Calculated properties

Compound & Method & Remark & log₁₀ of the forward rate constant k$_f$ (s⁻¹) at 200 °C & log₁₀ of the forward rate constant k$_f$ (s⁻¹) at 300 °C & log₁₀ of the forward rate constant k$_f$ (s⁻¹) at 400 °C & log10 of the reverse rate coefficient in s⁻¹ per surface site at 300 °C, for unit coverages of the reacting species \\
\hline
elementary step SiHCH3* → SiCH3* + H* on Si-terminated MoSi2(10-11) (hexagonal phase) & harmonic transition-state theory on rev-vdW-DF2 & this method missed its lab check on barriers; no saddle was found on the path & 13.0 & 13.1 & 13.1 & 8.7 \\